Simulation summary

Q: What does DD-RSH-CAM with spin-orbit coupling give for SiPoO4 (I41/amd)?
A: The computed VBM–CBM gap is 5.04 eV.

Q: What does r2SCANh give for GdNaO₄₈V₁₆Zn₆ (P1)?
A: The computed VBM–CBM gap is 3.68 eV.